When the (001) ScHfAg surface (space group Pnma, No. 62) (12.1 Å slab) is calculated with WC (remark: doubtful: it includes the strain energy of another functional's geometry), the surface energy γ is 2.18 J/m^2.
When TlAlPo2 (space group I4/mcm, No. 140) is calculated with vdW-DF-cx, the C44 is 18.88 GPa, the ν_H is 0.263, the speed of sound (longitudinal, polycrystalline) is 2.427 km/s, the v_t (polycrystal) is 1.377 km/s and the Debye temperature derived from elastic moduli is 142.6 K.
When an indium-for-magnesium substitution (In_Mg) in Mg2Sc2Au3Zn (space group P-4m2, No. 115) (sublattice concentration 1/8) is calculated with r²SCAN, the energy of substitution is 0.16 eV.
We ran HISS on SnSi5C2Ge4 (space group P1) and found that its electronic DOS in a window of about ±0.4 eV centered on the Fermi energy is 0.121 states/eV per atom.